| formula | case | method | remark | result |
|---|---|---|---|---|
| non-crystalline Al2O3 with 7.2 surface OH groups per square nanometer | reaction Mo(CO)6 → Mo(CO)5* + CO at a full inhibitor layer of isopropanol (bound by iPrOH + OH* → C3H7O* + H2O; 3.6 per nm²), slab cell with a surface area of 1.11 nm² | ωB97M-V//r²SCAN+rVV10 | not checked against measurements; a surface atom is drawn up, over an unknown barrier; from a constrained structure, not a true saddle; one patch of a glass that a learned potential made; the slab has a lower form | ΔETS (vs. separated reactants) 4.01 eV; activation energy from the adsorbed state 4.59 eV |
| clean W(110) | reaction MoOF4 → MoF4* + O* at a full inhibitor layer of aniline (bound by aniline → C6H6N* + ½ H2; 2.0 per nm²), slab cell with a surface area of 1.48 nm² | r²SCAN+rVV10 | not checked against measurements | ΔETS (vs. separated reactants) -4.55 eV; inhibitor-induced shift in transition-state energy (inhibited minus uninhibited surface, each at its best site) -0.28 eV; ΔE_rxn (separated reactants → adsorbed products) -5.21 eV |
| amorphous Si3N4 surface with 4.3 NH2 nm⁻² and 4.3 NH nm⁻² | reaction Mo(CO)6 → Mo(CO)5* + CO at a full inhibitor layer of 2,2,6,6-tetramethyl-3,5-heptanedione (enol) (bound by Hthd + NH2* → C11H19O2* + NH3; 1.7 per nm²), less one molecule per cell,, slab cell with a surface area of 1.16 nm² | rev-vdW-DF2//r²SCAN+rVV10 | not checked against measurements; its edge-sharing tetrahedra may be unusually reactive; one patch of a glass that a learned potential made; the reference layer relaxed to a lower form; the slab has a lower form | ΔETS (vs. separated reactants) 0.76 eV; activation energy from the adsorbed state 1.27 eV; inhibitor-induced shift in transition-state energy (inhibited minus uninhibited surface, each at its best site) 0.10 eV; ΔE_rxn (separated reactants → adsorbed products) 0.43 eV; ΔEr for non-interacting reactants going to non-interacting products 0.53 eV |
| non-crystalline SiO2 with 4.1 surface OH groups per square nanometer | reaction OH* + phenol → OPh* + H2O, slab cell with a surface area of 1.45 nm² | ωB97M-V//r²SCAN+rVV10 | r2SCAN+rVV10 missed its lab check on barriers; one patch of a glass that a learned potential made; the slab has a lower form | ΔETS (vs. separated reactants) 0.42 eV |
| bare Ru(0001) | reaction Hf(NMe2)4 → C8H23HfN4* + H* (by C-H scission; Hf(NMe2)4 = tetrakis(dimethylamido)hafnium) at a full inhibitor layer of butanal (bound by butanal → C4H7O* + ½ H2; 3.8 per nm²), 1.57 nm² cell | rev-vdW-DF2//r²SCAN+rVV10 | not checked against measurements | ΔETS (vs. separated reactants) 0.73 eV; activation energy from the adsorbed state 1.36 eV; inhibitor-induced shift in transition-state energy (inhibited minus uninhibited surface, each at its best site) 3.56 eV |
| non-crystalline HfO2 with 6.7 surface OH groups per square nanometer | reaction Hf(NMe2)4 → HfC8H24N4(H)* (in which the surface's O-H bond parts, with what it took from the surface in brackets; Hf(NMe2)4 = tetrakis(dimethylamido)hafnium) at a full inhibitor layer of iodoethane (bound by EtI → C2H5* + I*; 1.7 per nm²), slab cell with a surface area of 1.19 nm² | r²SCAN+rVV10 | not checked against measurements; from a constrained structure, not a true saddle; one patch of a glass that a learned potential made; other bonds change too | ΔETS (vs. separated reactants) -1.04 eV; inhibitor-induced shift in transition-state energy (inhibited minus uninhibited surface, each at its best site) 1.42 eV |
| bare TiN(100) | reaction TiCl4 → TiCl4* (between the inhibitors) at a full inhibitor layer of acetylacetone (enol) (bound by Hacac → C5H7O2* + ½ H2; 3.4 per nm²), less one molecule per cell,, 1.78 nm² cell | rev-vdW-DF2//r²SCAN+rVV10 | not checked against measurements; the top may be a constrained point on the way into the layer | ΔETS (vs. separated reactants) -0.49 eV |